Computed values

Q: What does r2SCAN+rVV10 give for a 3-atom Mn cluster on bare monoclinic HfO2(-111) (lowest flat-lying form)?
A: The minimum Mn-Mn interatomic distance in the cluster is 2.55 Å, the nearest-neighbour distance to surface O is 1.96 Å, the Q$_{Bader}$ of the cluster is 0.93 e, the cluster net spin magnetic moment from Hirshfeld analysis is 4.8 μ_B and the binding energy of the cluster to the surface, relative to the free cluster in the same frozen geometry (positive if bound) is 4.49 eV.